Calculated properties

r2SCAN+rVV10//rev-vdW-DF2 run on conversion of star-type C4* to CCC* by loss of C* on the (211) face of Ir, star-C4: three bare carbon atoms around a fourth (remark: not checked against measurements; the surface itself rearranges) finished: reaction energy with each species adsorbed separately = -1.09 eV
scalar-relativistic MP2 run on an isolated pair of neutral Li and Be atoms, lowest electronic state found, relative to the separate atoms (remark: not checked against measurements) finished: two-body interaction energy at 0.25 Å separation = 262.5 eV, two-body interaction energy at 0.3 Å separation = 186.4 eV, two-body interaction energy at 0.35 Å separation = 134.9 eV, two-body interaction energy at 0.4 Å separation = 99.15 eV, two-body interaction energy at 0.45 Å separation = 73.97 eV, two-body interaction energy at 0.5 Å separation = 56.03 eV